Simulation summary

- ordered LaIn1.5Al0.5 (space group Fmmm, no. 69), zirconium substitutional on lanthanum (14-fold site), on 1 of 12 sublattice sites: HSE06 ΔE_sub 1.6 eV
- Sc4Ir7Ge6 (scandium iridium germanide) (space group Im-3m, no. 229), silicon substitutional on germanium, on 1 of 12 sublattice sites: PET-OMAD-S (machine-learned potential) ΔE_sub -0.7 eV